CuAu-type NiPt, (110) surface, film 11.5 angstroms in thickness
functional: PET-OMat-S (machine-learned potential)
γ_surf: 2.13 J/m2

WP (space group P-6m2), (11-20) surface, 11.2 Å film
functional: PBEsol
γ_surf: 2.62 J/m2

α-Sr2CrO4 (space group I4/mmm), (001) surface, 6.3 Å film
functional: r2SCAN
γ_surf: 0.70 J/m2

rock-salt GeC (space group Fm-3m), (001) surface, 10.9 Å film
functional: revPBE
remark: doubtful: it includes the strain energy of another functional's geometry
γ_surf: 0.43 J/m2

GaAl2 (space group No. 139), (001) surface, film 5.9 angstroms in thickness
functional: revPBE
remark: doubtful: it includes the strain energy of another functional's geometry
γ_surf: 0.87 J/m2

rock-salt hafnium carbide, (110) surface, film 8.2 angstroms in thickness
functional: PBE
γ_surf: 3.58 J/m2
experiment: HfC (phase not stated): mean surface energy = 2.13 J/m² (1723 K, multiphase equilibrium)

MoGaAs (space group I4mm), (100) surface, 4.9 Å film
functional: MACE-MPA-0 (machine-learned potential)
γ_surf: 1.24 J/m2

magnesium metasilicate (MgSiO3) (space group No. 12), (100) surface, film 6.3 angstroms in thickness
functional: PBE
γ_surf: 0.11 J/m2

ordered Cd0.2Hg0.2Zn0.6S (space group No. 160), (11-20) surface, film 5.9 angstroms in thickness
functional: SevenNet-0 (machine-learned potential)
γ_surf: 0.33 J/m2

FeTeS (space group No. 31), (100) surface, film 9.0 angstroms in thickness
functional: LAK
remark: doubtful: it includes the strain energy of another functional's geometry
γ_surf: 0.96 J/m2

ZrO2 (space group P42/nmc), (100) surface, 5.4 Å film
functional: PBE
γ_surf: 1.57 J/m2
experiment: ZrO2 (tetragonal, P42/nmc): mean surface energy = 0.9 J/m² (powder, nanostructure, surface enthalpy, nanocrystalline, area from XRD crystallite size, oxide melt solution calorimetry)

ε-iron monosilicide (space group No. 198), (001) surface, film 4.4 angstroms in thickness
functional: SCAN
remark: doubtful: it includes the strain energy of another functional's geometry
γ_surf: 2.81 J/m2

GeSiO4 (space group Pmn21), (100) surface, 8.3 Å film
functional: r2SCAN
remark: doubtful: it includes the strain energy of another functional's geometry
γ_surf: 2.38 J/m2

TaW2Mo3 (space group No. 35), (010) surface, film 4.5 angstroms in thickness
functional: vdW-DF-cx
remark: doubtful: it includes the strain energy of another functional's geometry
γ_surf: 3.42 J/m2

PtNiAl2 (space group P21), (100) surface, 4.7 Å film
functional: MACE-MPA-0 (machine-learned potential)
γ_surf: 1.41 J/m2

LiScS2 (space group No. 166), (11-20) surface, film 5.5 angstroms in thickness
functional: PET-OMat-S+D3(BJ) (machine-learned potential)
γ_surf: 1.31 J/m2